Calculations on an ordered monolayer of the sulfonic acid C12H26O3S (R-SO3H → RSO3* + ½ H2, R = dodecyl) on adsorbate-free NiAl(110) (3.46 molecules per nm², 2 per cell) with BEEF-vdW on rev-vdW-DF2 geometries (remark: this kind of calculation missed its lab check; such changes were mostly too negative) yield a change in work function on coating of -0.59 eV.

With BEEF-vdW on rev-vdW-DF2 geometries, we obtain for an ordered monolayer of the aminosilane C11H19NSi (O-H* + R-SiMe2(NMe2) → O-SiMe2R* + HNMe2, R = benzyl) on α-quartz SiO2(0001) surface with a geminal silanol density of 9.7 nm⁻² (1.95 molecules per nm², 2 per cell) (remark: this kind of calculation missed its lab check; such changes were mostly too negative) a change in work function on coating (the step in the vacuum level, with no band bending) of -0.66 eV.

Calculations on an ordered monolayer of the amine C8H19N (R-NH2 → RNH2*, R = octyl) on bare WC(0001), ending in W (5.47 molecules per nm², 2 per cell) with r2SCAN+rVV10 on rev-vdW-DF2 geometries (remark: this kind of calculation missed its lab check; such changes were mostly too negative) yield a change in work function on coating of -3.23 eV.

With rev-vdW-DF2, we obtain for an ordered monolayer of the thiol C2H6S (R-SH → RS* + ½ H2, R = ethyl) on bare Ir(111) (5.24 molecules per nm², 1 per cell) (remark: this kind of calculation missed its lab check; such changes were mostly too negative) a change in work function on coating of -2.26 eV.

With BEEF-vdW on rev-vdW-DF2 geometries, we obtain for an ordered monolayer of the phosphonic acid C2H7O3P (R-PO(OH)2 → RPO3H* + ½ H2, R = ethyl) on clean Ag(111) (4.63 molecules per nm², 1 per cell) (remark: this kind of calculation missed its lab check; such changes were mostly too negative) a change in work function on coating of -0.61 eV.

With optB88-vdW on rev-vdW-DF2 geometries, we obtain for an ordered monolayer of the amine C10H6F17N (R-NH2 → RNH2*, R = 1H,1H,2H,2H-perfluorodecyl) on clean Co(0001) (3.81 molecules per nm², 2 per cell) (remark: this kind of calculation missed its lab check; such changes were mostly too negative; noisy by about 0.05 eV) a change in work function on coating of -1.56 eV.

Calculations on an ordered monolayer of the phosphonic acid C12H27O3P (R-PO(OH)2 → RPO3H* + H*, R = dodecyl, H* on a surface anion) on adsorbate-free MgO(100) (3.79 molecules per nm², 1 per cell) with optB88-vdW on rev-vdW-DF2 geometries (remark: this kind of calculation missed its lab check; such changes were mostly too negative) yield a change in work function on coating (the step in the vacuum level, with no band bending) of 0.98 eV.

Calculations on an ordered monolayer of the thiol C18H38S (R-SH → RS* + ½ H2, R = octadecyl) on clean Nb(110) (5.21 molecules per nm², 2 per cell) with rev-vdW-DF2 (remark: this kind of calculation missed its lab check; such changes were mostly too negative) yield a change in work function on coating of -2.26 eV.

Calculations on an ordered monolayer of the carboxylic acid C13H26O2 (R-COOH → RCOO* + H*, R = dodecyl, H* on a surface anion) on bare hexagonal La2O3(0001) (3.74 molecules per nm², 2 per cell) with BEEF-vdW on rev-vdW-DF2 geometries (remark: this kind of calculation missed its lab check; such changes were mostly too negative; includes a rearrangement of the surface) yield a change in work function on coating (the step in the vacuum level, with no band bending) of -0.87 eV.

With BEEF-vdW on rev-vdW-DF2 geometries, we obtain for an ordered monolayer of the alcohol C4H10O (R-OH → RO* + H*, R = butyl, H* on a surface anion) on adsorbate-free GaN(10-10) (2.43 molecules per nm², 2 per cell) (remark: this kind of calculation missed its lab check; such changes were mostly too negative) a change in work function on coating (the step in the vacuum level, with no band bending) of -0.40 eV.

Calculations on an ordered monolayer of the thiol C6HF5S (R-SH → RS* + ½ H2, R = pentafluorophenyl) on clean Ru(0001) (3.17 molecules per nm², 2 per cell) with r2SCAN+rVV10 on rev-vdW-DF2 geometries (remark: this kind of calculation missed its lab check; such changes were mostly too negative; a ring has leant over, and binds through its carbons) yield a change in work function on coating of 0.16 eV.

Calculations on an ordered monolayer of the phosphonic acid C12H24F3O3P (R-PO(OH)2 → RPO3H* + ½ H2, R = 12,12,12-trifluorododecyl) on bare Pt(111) (4.28 molecules per nm², 2 per cell) with rev-vdW-DF2 (remark: this kind of calculation missed its lab check; such changes were mostly too negative) yield a change in work function on coating of -0.21 eV.

With rev-vdW-DF2, we obtain for an ordered monolayer of the carboxylic acid C13H23F3O2 (R-COOH → RCOO* + ½ H2, R = 12,12,12-trifluorododecyl) on clean W(110) (3.54 molecules per nm², 1 per cell) (remark: this kind of calculation missed its lab check; such changes were mostly too negative; a carboxylate has bent over, and binds through its carbon too) a change in work function on coating of -0.24 eV.

Calculations on an ordered monolayer of the carboxylic acid C13H26O2 (R-COOH → RCOO* + H*, R = dodecyl, H* on a surface anion) on bare tetragonal SrTiO3(001), SrO-ended (3.3 molecules per nm², 1 per cell) with BEEF-vdW on rev-vdW-DF2 geometries (remark: this kind of calculation missed its lab check; such changes were mostly too negative) yield a change in work function on coating (the step in the vacuum level, with no band bending) of 1.60 eV.

With optB88-vdW on rev-vdW-DF2 geometries, we obtain for an ordered monolayer of the sulfonic acid C12H26O3S (R-SO3H → RSO3* + ½ H2, R = dodecyl) on clean Al(111) (4.15 molecules per nm², 2 per cell) (remark: this kind of calculation missed its lab check; such changes were mostly too negative; noisy by about 0.05 eV; a thicker slab binds a little more weakly) a change in work function on coating of -1.04 eV.

With r2SCAN+rVV10 on rev-vdW-DF2 geometries, we obtain for an ordered monolayer of the alkyne C20H38 (R-C≡CH → RCC* + ½ H2, R = octadecyl) on bare RuAl(110) (5.32 molecules per nm², 2 per cell) (remark: this kind of calculation missed its lab check; r2SCAN+rVV10's magnetism here may be an artefact; such changes were mostly too negative) a change in work function on coating of -1.27 eV.